Simulation summary

CH3NH2* dissociation to CH2NH2* + H* on the IrAl(110) surface exposing both Al and Ir by optB88-vdW//rev-vdW-DF2 (remark: not checked against measurements) -> ΔE_rxn (species adsorbed separately) -0.14 eV
N atom transfer from adsorbed CH3N to the Si-terminated (112) surface of tetragonal WSi2, leaving CH3* by r²SCAN+rVV10//rev-vdW-DF2 (remark: not checked against measurements) -> ΔE_rxn (species adsorbed separately) -0.93 eV
reaction Pt(CH3)2(cod)* → Pt(CH3)(cod)* + CH3* on Si-terminated PtSi(011) (axes b < a < c), cod: 1,5-cyclooctadiene by r²SCAN+rVV10//rev-vdW-DF2 (remark: this method puts whole depositions too far uphill) -> ΔE_rxn (species adsorbed separately) -1.63 eV
bare TiN(100), reaction [C2H6N]* + Ru(dmbd)(CO)3 → [C2H6N]Ru(dmbd)(CO)2* + CO (Ru(dmbd)(CO)3 = tricarbonyl(2,3-dimethylbutadiene)ruthenium) at a full inhibitor layer of bis(dimethylamino)dimethylsilane (bound by SiMe2(NMe2)2 → SiC4H12N* + C2H6N*; 1.1 per nm²), less one molecule per cell,, 1.78 nm² cell by optB88-vdW//r²SCAN+rVV10 (remark: not checked against measurements) -> reaction energy with the products still adsorbed, referenced to the separated reactants 0.54 eV, reaction energy including product desorption, relative to the separated reactants 0.81 eV
elementary step CHCCHCHCHC* + * → CCHCHCHC* + CH* on Ir(111) by RPBE//rev-vdW-DF2 (remark: not checked against measurements) -> ΔE_rxn (species adsorbed separately) -0.63 eV
Ru (0001), bare, reaction Hf(NEtMe)4 → C12H31HfN4* + H* (by C-H scission; Hf(NEtMe)4 = tetrakis(ethylmethylamido)hafnium) at a full inhibitor layer of ethanol (bound by EtOH → C2H5O* + ½ H2; 5.7 per nm²), slab cell with a surface area of 1.57 nm² by r²SCAN+rVV10 (remark: not checked against measurements; a product has no bond to the surface, and might desorb; the inhibitors move aside, over an unknown barrier) -> reaction energy with the products still adsorbed, referenced to the separated reactants 0.67 eV
amorphous SiO2 surface with an OH density of 4.1 nm⁻², reaction O-H* + SiHCl3 → O-SiHCl2* + HCl, slab cell with a surface area of 1.45 nm² by optB88-vdW//r²SCAN+rVV10 (remark: not checked against measurements; one patch of a glass that a learned potential made; the reference surface relaxed to a lower form; the slab has a lower form) -> reaction energy with the products still adsorbed, referenced to the separated reactants -0.78 eV, reaction energy including product desorption, relative to the separated reactants -0.37 eV, energy cost of desorbing the volatile by-product 0.41 eV
amorphous Al2O3 surface with an OH density of 7.2 nm⁻², reaction [C6H5S]* + MoO2Cl2 → Cl* + [C6H5S]MoO2Cl at a full inhibitor layer of benzenethiol (bound by PhSH + OH* → C6H5S* + H2O; 2.7 per nm²), less one molecule per cell,, slab cell with a surface area of 1.11 nm² by ωB97M-V//r²SCAN+rVV10 (remark: not checked against measurements; one patch of a glass that a learned potential made; the slab has a lower form) -> reaction energy with the products still adsorbed, referenced to the separated reactants -1.02 eV, reaction energy including product desorption, relative to the separated reactants -0.13 eV
Mo (110), bare, reaction Ru(tmm)(CO)3 → Ru(tmm)(CO)3* (between the inhibitors; Ru(tmm)(CO)3 = tricarbonyl(trimethylenemethane)ruthenium) at a full inhibitor layer of bis(dimethylamino)dimethylsilane (bound by SiMe2(NMe2)2 → SiC6H17N2* + ½ H2; 2.0 per nm²), slab cell with a surface area of 1.54 nm² by optB88-vdW//r²SCAN+rVV10 (remark: not checked against measurements; the inhibitors move aside, over an unknown barrier) -> reaction energy with the products still adsorbed, referenced to the separated reactants -3.22 eV
amorphous SiOCN containing 11 atomic percent hydrogen (modeled as Si40O40N18C10H14), reaction Si-O + HF → Si-F + H-O of one molecule with one Si-O bond, cleavage of one 1.64 Å bond chosen for a low-lying product, between an attacked Si bonded to 3 O and 1 C and a leaving O bridging 2 Si at an angle of 144° by rev-vdW-DF2 on r²SCAN+rVV10 geometries (remark: the same calculation in r2SCAN+rVV10 missed its lab check on reaction energies; the glass is a bond-switching model) -> reaction energy ΔE referenced to the isolated molecule and the bare glass, negative if favorable -1.24 eV
reaction CHC* → CH* + C* on Si-terminated hexagonal MoSi2(10-11) by rev-vdW-DF2 (remark: not checked against measurements) -> ΔE_rxn (species adsorbed separately) 0.25 eV
hydroxylated monoclinic ZrO2(-111), with 4.5 bridging OH per nm², carrying the product of O-H* + RuCp2 → O-Ru(C5H5)* + CpH, reaction Ru(C5H5)* + H2 → RuH* + CpH, slab cell with a surface area of 1.33 nm² by optB88-vdW//r²SCAN+rVV10 (remark: not checked against measurements; the precursor's own reaction is doubtful) -> reaction energy with the products still adsorbed, referenced to the separated reactants 0.29 eV, reaction energy including product desorption, relative to the separated reactants 3.20 eV, energy cost of desorbing the volatile by-product 2.91 eV